DFT results

| formula | symmetry | case | method | remark | result |
|---|---|---|---|---|---|
| Pb2HfZrO6 | Fm-3m, #225 | - | DFT (PBEsol) | doubtful | orientationally averaged effective hole mass (harmonic average) 0.726 m_0 |
| Al4B3P3As4 | R3m | - | DFT (PBEsol) | - | orientationally averaged effective hole mass (harmonic average) 0.277 m_0 |
| LaGaN2 | P3121, #152 | -1.2% strain applied along the [0001] axis | r2SCAN meta-GGA | - | orientationally averaged effective hole mass (harmonic average) 1.261 m_0; ΔE vs. the undeformed cell 1.290 meV atom⁻¹; σ_uniaxial (tensile > 0) -2.102 GPa |
| SbAs5S3Se6 | Cm | +3% uniaxial strain along [100], other dimensions held | r2SCAN+D3(BJ) | - | orientationally averaged effective hole mass (harmonic average) 0.393 m_0; ΔE vs. the undeformed cell 0.600 meV atom⁻¹; σ_uniaxial (tensile > 0) 0.535 GPa |
| monoclinic yttrium niobate | - | [100], [010] shear strain component = +1.12% | r2SCAN meta-GGA | - | orientationally averaged effective hole mass (harmonic average) 1.821 m_0; ΔE vs. the undeformed cell 0.296 meV atom⁻¹; σ_shear 0.641 GPa |
| Mg2Hg3S5 | I-4m2, #119 | - | rSCAN | - | orientationally averaged effective hole mass (harmonic average) 0.373 m_0 |
| RbLi2BrCl2 | Immm, #71 | -1.6% strain applied along the [010] axis | TASK | doubtful | orientationally averaged effective hole mass (harmonic average) 1.435 m_0 |
| BaMo2O4 | Imma, #74 | - | SCAN+rVV10 | doubtful | orientationally averaged effective hole mass (harmonic average) 1.830 m_0 |